Gd3ScC in Pm-3m, on the lattice of Gd3ScO | HSE06 (remark: without LO-TO splitting) | highest-frequency Γ mode without LO–TO splitting: 215 1/cm
full-Heusler TiCo2Sn | MACE-MPA-0 (machine-learned potential) (remark: without LO-TO splitting) | highest-frequency Γ mode without LO–TO splitting: 229 1/cm
CsRb3Sr2Ca2As4 in Fmm2, No. 42 | PBEsol (remark: without LO-TO splitting) | highest-frequency Γ mode without LO–TO splitting: 204 1/cm
WNi6Zn in P4/mmm, No. 123, +2% (001) biaxial strain | r2SCAN (remark: without LO-TO splitting) | highest-frequency Γ mode without LO–TO splitting: 279 1/cm